Simulation summary

With optB88-vdW//rev-vdW-DF2, we obtain for the reaction CH4* → CH3* + H* on Al-terminated RuAl(100) precovered with 7.4 CH3 per nm² (slab cell with a surface area of 1.07 nm²) (remark: not checked against measurements; the layer rearranges into a higher form than its reference, and a lower one may exist) a reaction energy (each species adsorbed separately) of 0.75 eV.
With r²SCAN+rVV10, we obtain for the etch step *WOCl + *Cl → WOCl2(g) (the W is an adatom, and takes Cl from the terrace) on W(110) with 0.9 Cl per nm² on its terrace (1.13 nm² cell) (remark: not checked against measurements; a higher saddle may lie on the way; a lower path may exist) an activation barrier of 1.40 eV and a reverse barrier (from the adsorbed products) of 0.30 eV.
Calculations on an O atom (bonded to 4 In at 2.11 to 2.29 Å) in non-crystalline In-Ga oxide of metal composition In:Ga = 3:1 (pristine, quenched model 3) with HSE06 on r²SCAN geometries (remark: such values missed their lab check; a learned potential made the glass; the sign means little, as η is near 1) yield a quadrupole coupling C_Q of ¹⁷O of 1.27 MHz.
With ωB97M-V//r²SCAN+rVV10, we obtain for the reaction O-H* + Mo(NtBu)2(NMe2)2 → O-Mo(NtBu)2(NMe2)* + HNMe2 (Mo(NtBu)2(NMe2)2 = bis(tert-butylimido)bis(dimethylamido)molybdenum) at a full inhibitor layer of ethanol (bound by EtOH + OH* → C2H5O* + H2O; 5.4 per nm²) on a-Al2O3 with an OH site density of 7.2 sites/nm² (in-plane cell area 1.11 nm²) (remark: not checked against measurements; a surface atom is drawn up, over an unknown barrier; one patch of a glass that a learned potential made; the separated products may be too high; the slab has a lower form) a reaction energy (from the separated reactants to the separated products) of 0.98 eV.
Calculations on the reaction HfCp(NMe2)3 → Hf(C5H5)(NMe2)2* + NMe2* (HfCp(NMe2)3 = (cyclopentadienyl)tris(dimethylamido)hafnium) at a full inhibitor layer of diethyl sulfide (bound by Et2S → C4H9S* + ½ H2; 2.7 per nm²), less one molecule per cell, on Cu(111) (clean surface) (in-plane cell area 1.48 nm²) with r²SCAN+rVV10 (remark: an unconfirmed saddle; the inhibitors move aside, over an unknown barrier) yield a Bader charge of the reacting Hf atom at the transition state of 2.22 e and a Bader charge of the reacting N atom at the transition state of -1.14 e.
Calculations on an O atom (neighbours Zn at 1.96 Å (which has 4 O), In at 2.18 Å (6 O), In at 2.26 Å (6 O), In at 2.38 Å (6 O); 3.27 Å from the defect) at an O vacancy (charge 0; the missing O was bonded to 1 In and 3 Zn; nearest metals Zn at 1.8 Å, Zn at 1.8 Å, Zn at 1.8 Å, In at 2.2 Å and Zn at 3.1 Å) in non-crystalline In-Zn oxide of metal composition In:Zn = 1:3 with r²SCAN ΔSCF (remark: not checked against measurements; a learned potential made the glass; includes a lasting rearrangement of the glass) yield a core-level O 1s binding-energy shift (relative to its element's mean in the defect-free film) of -0.54 eV.
Calculations on a Zn atom (bonded to 4 O at 1.94 to 2.16 Å) in non-crystalline Ga-Zn oxide of metal composition Ga:Zn = 1:2 (pristine, quenched model 1) with LAK on r²SCAN geometries (remark: such values missed their lab check; a learned potential made the glass) yield a quadrupole coupling C_Q of ⁶⁷Zn of -12.3 MHz.
Calculations on an O vacancy in amorphous In-Ga-Zn oxide (In:Ga:Zn = 2:1:1) (171-atom sample no. 7) with r²SCAN (remark: a learned potential made the glass; not checked against measurements) yield a mean energy over all O sites, relative to the most stable form found (charge +2, each only locally relaxed) of 1.68 eV and a standard deviation of the energy over all O sites (charge +2, each only locally relaxed) of 0.68 eV.
With rev-vdW-DF2//r²SCAN+rVV10, we obtain for the reaction [C4H12NSi]* + Ru(C6H6)(chd) → [C4H12NSi]Ru(C6H6)* + chd (Ru(C6H6)(chd) = (benzene)(1,3-cyclohexadiene)ruthenium) at a full inhibitor layer of bis(dimethylamino)dimethylsilane (bound by SiMe2(NMe2)2 + H* → SiC4H12N* + C2H7N; 2.1 per nm²), less one molecule per cell, on amorphous SiO2 with 4.1 OH per nm² (1.45 nm² cell) (remark: not checked against measurements; one patch of a glass that a learned potential made; the reference layer relaxed to a lower form; the slab has a lower form) a reaction energy (from the separated reactants to the separated products) of 2.23 eV.
Calculations on the Mo(CH2CHCH2)(CO)* fragmentation step giving Mo(CO)* + CH2CHCH2* on an Mo(110) slab with harmonic transition-state theory on RPBE//rev-vdW-DF2 yield a log10 of the forward rate constant in s⁻¹ (200 °C) of 5.1, a log10 of the forward rate constant in s⁻¹ (300 °C) of 6.4, a log10 of the forward rate constant in s⁻¹ (400 °C) of 7.4 and a log10 of the backward rate constant in s⁻¹ (300 °C, per site at unit coverages) of 9.3.
Calculations on pseudomorphic Fe/Ti(0001) with RPBE (remark: the same calculation in r2SCAN+rVV10 missed its lab check on wetting; the slab's magnetism may be an artefact) yield an energy per atom to add monolayer 1 from the unstrained bulk metal (negative if it wets) of 0.22 eV, an energy per atom to add monolayer 2 from the unstrained bulk metal of 0.31 eV, an energy per atom to add monolayer 3 from the unstrained bulk metal of 0.40 eV, a change in surface energy from the first monolayer, against the bulk metal of 0.47 J/m², a binding energy per atom of the first monolayer against free atoms (positive if bound) of 4.05 eV and an energy per atom to bury the first monolayer under the substrate's top layer of -0.12 eV.
With scalar-relativistic r²SCAN, we obtain for an isolated pair of neutral Ni and Os atoms (lowest electronic state found) a highest occupied orbital energy (0.8 Å apart) of -4.90 eV, a highest occupied orbital energy (0.9 Å apart) of -4.81 eV, a highest occupied orbital energy (1 Å apart) of -4.68 eV, a highest occupied orbital energy (1.1 Å apart) of -4.51 eV, a highest occupied orbital energy (1.2 Å apart) of -4.34 eV and a highest occupied orbital energy (1.3 Å apart) of -4.20 eV.
Calculations on Al in place of Hf paired with a vacancy of O at the 180° domain wall on (010) in polar orthorhombic (Pca21) HfO2 (with the tetragonal pattern reversed and the polar layers in register, which is locally Pbca, charge +1, defect at (0, 0, 0) and (0.25, -0.25, 0.25) of the non-polar parent's cell, 3-fold O site, one defect per 53 Å² of wall) with r²SCAN+rVV10 (remark: not checked against measurements; uncorrected for its images' field, which can attract the wall) yield a binding energy to the wall (positive if they attract) of -0.003 eV and a size of its energy difference between the two domains of 0.001 eV.
Calculations on the aqueous oxidation of the Si-H bond of Si-H at a corner of a ten-atom cage cut from silicon and capped with H, as on a (111) face (a cluster model of silicon) by HO2⁻ (3 further explicit waters, etchant at 1 mol/L, multistep oxidation) with PBE0-D3(BJ)/SMD//B3LYP-D4 (remark: this method missed its lab check; the change with temperature is unreliable) yield a log10 of the Eyring rate per bond in s⁻¹ (80 °C, 1 mol/L of etchant) of 0.7.
With r²SCAN+rVV10, we obtain for the reaction SiH3CH3(g) → SiH2CH3* + H* (dissociative adsorption; SiH2CH3 goes to the Si rest atom and H to the Si adatom) at an adatom and the nearest rest atom (bare Si and bare Si) on clean Si(111)-2×2 with adatoms (1.54 nm² cell) (remark: not checked against measurements) an adsorption energy before reaction (negative if bound) of -0.31 eV and a reaction energy (from the separated reactants to the product) of -1.98 eV.
With PBE0-D3(BJ)//ωB97X-D3(BJ), we obtain for dissociative electron ionisation of an isolated GeH2FCl molecule into GeH2F⁺, atomic chlorine and 2 outgoing electrons (remark: not checked against measurements) a thermochemical threshold energy at 0 K of 12.45 eV.
Calculations on amorphous SiO2 sandwiched between W(110) electrodes, with extra oxygen at an areal density of 1.8 atoms/nm² (interface-2) with PBEsol (remark: one small model of the interface; the same calculation in HSE06 failed its lab check) yield an electron barrier from the Fermi level to the oxide's CBM of 2.19 eV.
With LDA, we obtain for the 8-formula-unit perovskite SrTiO3 cell containing 1 N and 1 F in place of O atoms (minimum-energy configuration among those sampled, fully optimized, P1 symmetry, a ≤ b ≤ c in pseudocubic notation) (remark: not checked against measurements; functionals disagree on how polar it is; the cell is polar, so this may be a frozen ferroelectric's response; its symmetry isn't settled; omits the quantum motion that keeps real SrTiO3 non-polar; includes local shifts around the defects) an ionic polarization from formal charges of 4.9 μC/cm².
With r²SCAN+rVV10, we obtain for the short-circuited CoAl(001)/wz-Al0.67Sc0.33N(0001)/CoAl(001) heterostructure with each electrode terminated by its Al plane (8 cation planes thick, ordered alloy with zigzag chains of the rarer cation, CsCl-type CoAl strained to fit the film, abrupt single-domain model, planes counted from the interface that the polarization points away from) (remark: not checked against measurements) a mean cation Bader charge in cation plane 7 of 2.23 e and a mean cation Bader charge in cation plane 8 of 2.00 e.
Calculations on F replacing O complexed with F at an interstitial site in InGaZnO4 (indium gallium zinc oxide) (P2/m, monoclinic) (Ga and Zn ordered in rows, charge +2, spin 1, on the O site with 2 Ga and 2 Zn at a mean 1.99 Å, about C1 symmetry, nucleus: F with 1 Ga at 1.89 Å and 2 Zn at 2.00 to 2.03 Å, part of the defect, 4.51 Å from the atom with the most spin) with r²SCAN on HSE06 geometries (remark: the defect's images may have set the spin's place; in a test radical the isotropic part was over 25% off the all-electron value) yield an isotropic ¹⁹F hyperfine coupling a of 7.03 MHz and an axial ¹⁹F hyperfine coupling b (A∥ = a + 2b) of 18.6 MHz.
With PBEsol on HSE06 geometries, we obtain for Co replacing Hf in monoclinic HfO2 (P21/c, monoclinic) (spin-3/2 center with charge -2 and roughly C1 symmetry) a net spin on all the Co atoms of 2.60 electrons, a net spin on all the Hf atoms of 0.03 electrons and a net spin on all the O atoms of 0.37 electrons.
With r²SCAN-D4//PBE0-D3(BJ), we obtain for the gas-phase reaction TaFCl4 → TaFCl3 + Cl a bond dissociation enthalpy at 298 K of 384.6 kJ/mol.
With ωB97M-V//r²SCAN+rVV10, we obtain for the reaction Sn* + 4 F* + 3 Hhfac(g) → Sn vacancy + SnF(hfac)3(g) + 3 HF(g) at a top Sn atom (originally bonded to 6 F) on SnF4 surface with (001) orientation (1.65 nm² slab cell) (remark: r2SCAN+rVV10 missed its lab check on which materials etch) an overall reaction energy per atom removed of 3.76 eV.
With transition-state theory on optB88-vdW//r²SCAN+rVV10, we obtain for bis(ethylbenzene)molybdenum adsorbed on a full inhibitor layer of butylphosphonic acid (bound by BuPO3H2 → PC4H10O3* + ½ H2; 5.6 per nm²), less one molecule per cell, on clean TiN(100) surface (in-plane cell area 1.78 nm²) (remark: not checked against measurements; its electronic state is in doubt; with estimated vibrations) a log10 of the rate constant of molecular desorption in s⁻¹ (150 °C) of 10.5, a log10 of the rate constant of molecular desorption in s⁻¹ (250 °C) of 12.0 and a log10 of the rate constant of molecular desorption in s⁻¹ (350 °C) of 13.1.